Calculated properties

According to r²SCAN, rhombohedral Ge3C (space group R-3m) has a cell volume per atom of 17.3 Å^3/atom.
At the SevenNet-l3i5 (machine-learned potential) level, orthorhombic NiPt2AgCu4 (space group Pmm2) shows a bulk modulus B of 167 GPa.
According to r²SCAN, Bi at the S position (site 2 of 2) in trigonal TaW3S2Se6 (space group P3m1) (1/6 substitution) (remark: doubtful: it includes the strain energy of another functional's geometry) has a ΔE_sub of 2.79 eV.
According to HSE06, Hf substituting for Sn in Ruddlesden-Popper Ba2SnO4 (space group I4/mmm) (1 in 5) has a calculated maximum gap around the Fermi energy of 4.746 eV and a calculated energy separation between the highest filled and lowest empty states of 4.746 eV.
At the HISS level, Nb at the Sc position (16-fold site) in triclinic Sc3Pt7Si4 (space group P-1) (1/6 substitution) shows a N(E) within ~0.4 eV of E_F of 0.332 states/eV per atom.
According to r²SCAN, a (0 0 1)-oriented surface of monoclinic FeBi2F8 (space group C2/m) (8.8 Å slab) has a maximum site-projected spin moment of 3.558 Bohr magnetons.
According to HSE06, Mn at the Ti position in hexagonal Ti2Si3 (space group P6_3/mmc) (1/16 substitution) has a N(E) within ~0.4 eV of E_F of 0.367 states/eV per atom, a near-E_F spin polarization of 3.66 %, a net spin magnetization integrated over the cell of 3.75 Bohr magnetons and a maximum site-projected spin moment of 3.744 Bohr magnetons.
At the r²SCAN level, a (1 0 0)-oriented surface of tetragonal Ag4Al (space group I4/m) (9.5 Å slab) shows a vacuum work function of 3.98 eV.